## bare W(110) slab, reaction HfCp(OMe)3 → C8H13HfO3* + H* (by C-H scission; HfCp(OMe)3 = (cyclopentadienyl)trimethoxohafnium) at a full inhibitor layer of aniline (bound by aniline → C6H6N* + ½ H2; 2.7 per nm²), supercell area of 1.48 nm²
r2SCAN+rVV10 results
Bader net atomic charge of the reacting C at the saddle point: 0.39 e
Bader net atomic charge of the reacting H at the saddle point: -0.18 e